With vdW-DF2, we obtain for S-site P (site 1 of 8) in Hf2ZrNbS8 (space group P3m1, No. 156) (1 in 24) (remark: doubtful: it includes the strain energy of another functional's geometry) a substitution energy of 2.82 eV. With mBJ, we obtain for ordered Cs0.5Rb1.5Li2SiO4 (space group P1, No. 1) a computed electronic band gap of 6.48 eV. With LDA+U, we obtain for VOBr2 (space group Immm, No. 71) a magnetic moment of 0.25 Bohr magnetons per atom. With DFT-PBEsol, we obtain for Ta5Ga2C3 (space group R-3m) a K_0 of 231 GPa. Calculations on Pd substituting for Ru (site 3 of 3) in Ca2Ru3CoB4 (space group P-4m2) (1 in 12) with PET-OMAD-S (machine-learned potential) yield a substitution energy of -0.27 eV. With r²SCAN+D3(BJ), we obtain for P substituting for S (site 1 of 4) in HfZrNb2S8 (space group C2/m) (1 in 16) a density of states N(E) averaged over approximately E_F ± 0.4 eV of 0.341 states/eV per atom. With TASK, we obtain for a (001)-oriented film of GaBr2 (about 10 Å thick) an electron affinity of 2.92 eV. With DFT (LDA), we obtain for ordered Sn0.5Ge0.5B2O3F2 (space group Cm, No. 8) (remark: doubtful: it includes the strain energy of another functional's geometry) an alloy formation enthalpy from the P31m parent compounds SnB2O3F2 and GeB2O3F2 of 2.621 meV/atom. With DFT-HSE06, we obtain for Ba3In2As4 (space group C2/m, No. 12) a cell volume per atom of 31.8 A^3/atom. Calculations on Rb5H3Cl2 (1 0 0) (space group C2/m, No. 12) (18.7 Å film) with DFT-HSE06 yield a computed electronic band gap of 2.80 eV. With SevenNet-0+D3(BJ) (machine-learned potential), we obtain for Ga-site Zn in chalcopyrite AgGaSe2 (1 in 10) a substitution energy of 0.33 eV. Calculations on a 2D sheet of TiP2O6F2 (space group P-3, No. 147) (1 layer) with vdW-DF3-opt2 yield an energy of cleavage of 0.21 J m⁻². Calculations on a 2D sheet of ordered Hf0.5Zr0.5S2 (space group C2/m, No. 12) (1 layer) with r²SCAN+rVV10 yield a computed electronic band gap of 1.54 eV. Calculations on La4Sn2O (1 0 0) (space group I4/mmm, No. 139) (12.1 Å film) with r²SCAN+D3(BJ)-ATM yield a vacuum work function of 2.81 eV. With DFT-PBEsol, we obtain for VPd (1 1 0) (space group P4/mmm, No. 123) (9.4 Å film) a mean nearest-neighbour distance of 2.566 Å, a slab thickness between the outermost nuclei of 7.474 Å and a shortest interatomic distance d_min of 2.477 Å. With r²SCAN+SOC, we obtain for the (100) surface of ZrCu2Si2 (space group I4/mmm) (7.4 Å film) a density of states N(E) averaged over approximately E_F ± 0.2 eV of 0.531 states/eV per atom.